Calculated properties

According to DFT (r2SCAN), Ti3C2N (space group P63/mmc) has an atomic volume of 10 A^3/atom. According to hybrid DFT (HSE06), HgSO4 (space group Pmn21) has an electronic contribution to the dielectric constant of 3.21, a lowest optical phonon frequency at Γ of 34 cm^-1 and a highest Γ-point phonon frequency including LO–TO splitting of 1232 cm^-1. At the hybrid DFT (HSE06) level, NaYSiO4 (space group Pnma) shows a calculated energy band gap of 6.1 eV. At the DFT (r2SCAN) level, ScMgP8 (space group P-1) shows a highest Γ-point phonon frequency without LO–TO splitting of 461 cm^-1, a wavenumber of the softest optical phonon of 117 cm^-1 and a phonon ω_rms of 302 cm^-1. At the DFT (r2SCAN) level, Mg2Hf (space group I4/mmm) shows a crystallographic density Dx of 5.80 g/cm^3 and a cohesive energy of 3.18 eV atom⁻¹. At the DFT (r2SCAN) level, LuInGa2O6 (space group P-1) shows a CBM effective mass of 0.30 mₑ. At the r²SCAN+rVV10 level, MnCrTe2Cl (space group R3m) shows a formation energy per atom of -0.8 eV atom⁻¹. According to hybrid DFT (HSE06), KCuS2 (space group Cmcm) has a calculated lowest direct bandgap of 1.88 eV.